Ge2Sn4SiC [Amm2]; HISS; calculated band-gap energy 0.0 eV
YIn2AlN4 [Cmmm]; r²SCAN; lowest optical-branch frequency at the BZ center (negative for an imaginary mode) 66.83 cm⁻¹
V6IrAu [Pm-3, #200]; GGA-PBEsol; bulk modulus 234 GPa
BeAg2GeS4 [I-42m, #121]; DFT-LDA; C13 72.63 GPa; C33 135.1 GPa; C44 37.26 GPa; ν (Hill average) 0.345; polycrystalline P-wave velocity 5.023 km/s; S-wave velocity of the polycrystalline material 2.443 km/s
MgBeAsH [P3m1, #156]; MACE-MPA-0 (machine-learned potential); shear modulus (VRH average) 27.56 GPa; Hill-averaged Young's modulus 72.39 GPa; C11 138.8 GPa; C12 74.91 GPa; C13 28.66 GPa; C33 81.01 GPa
BaMg2Zn [R3m, #160]; HSE (remark: doubtful: it includes the strain energy of another functional's geometry); E_f -0.1 eV/atom
MgZnHfTiN4 [P2/m]; HSE; density 7.386 g/cc; average nearest-neighbor distance ⟨dNN⟩ 2.137 Å; a 5.311 Å; b lattice parameter 3.107 Å; c 5.370 Å; angle β between the conventional lattice vectors a and c 109.3 degrees
ZrRu4Al3 [P4/mmm]; TM; volume 14 Å³ per atom
Al3InN2PAs [Pmm2, #25]; GGA-PBEsol; volume 16 Å³ per atom
Bi2Se3 [P21/m, #11], biaxially strained by -4.5% in the (100) plane; BLYP; strain energy Es 21.58 meV atom⁻¹; average in-plane normal stress (+ tensile, − compressive) -2.152 GPa
RbNa2TeH [P4/mmm]; DD-r2SCANH; calculated lowest direct bandgap 4.098 eV
Pd6GeSi2 [P-6, #174]; rSCAN; volume 14 Å³ per atom